Simulation summary

Within r²SCAN, Ba<sub>3</sub>Rh<sub>2</sub>MoO<sub>9</sub> in No. 194 is found to have a hull distance of 0.0 meV per atom, an E<sub>coh</sub> of 5.50 eV atom⁻¹ and a crystallographic density D<sub>x</sub> of 7.03 g/cc.
AcNpHfO<sub>6</sub> in No. 163 was studied in r²SCAN+U, where its number of electrons in occupied 6d states per Ac atom equals 0.9, its band center ε_6d − E<sub>VBM</sub> of occupied Ac states equals -3.64 eV, its number of electrons in occupied 5f states per Ac atom equals 0.4, its band center ε_5f − E<sub>VBM</sub> of occupied Ac states equals -2.94 eV, its number of electrons in occupied 6d states per Np atom equals 1.5 and its band center ε_6d − E<sub>VBM</sub> of occupied Np states equals -4.14 eV.
Within r²SCAN, TiRhAuZn in No. 99 is found to have an imaginary part of the interband dielectric function at 0.5 eV of 69, an imaginary part of the interband dielectric function at 0.75 eV of 49, an imaginary part of the interband dielectric function at 1 eV of 49, an imaginary part of the interband dielectric function at 1.25 eV of 35, an imaginary part of the interband dielectric function at 1.5 eV of 29 and an imaginary part of the interband dielectric function at 2 eV of 17.
BaNiZn<sub>2</sub> in No. 63 was studied in r²SCAN, where its density of states at the Fermi level equals 0.53 per eV per atom.
Within r²SCAN, La<sub>3</sub>Pd<sub>20</sub>Ge<sub>6</sub> in No. 225 is found to have a number of electrons in occupied 5d states per La atom of 1.9, a normalized first moment of the occupied La 5d projected density of states about E<sub>F</sub> of -3.03 eV, a number of electrons in occupied 4f states per La atom of 0.2, a normalized first moment of the occupied La 4f projected density of states about E<sub>F</sub> of -2.64 eV, a number of electrons in occupied 4d states per Pd atom of 9.3 and a normalized first moment of the occupied Pd 4d projected density of states about E<sub>F</sub> of -3.08 eV.
Within r²SCAN, LaNbRuGe<sub>2</sub> in No. 119 is found to have a formation energy of -0.62 eV atom⁻¹.
Within r²SCAN, Er<sub>3</sub>NiSi<sub>3</sub> in No. 12 is found to have an incompressibility of 107 GPa.
Within r²SCAN+rVV10, EuLu<sub>2</sub>Te<sub>4</sub> in No. 10 is found to have a transport spin polarization of 97 %.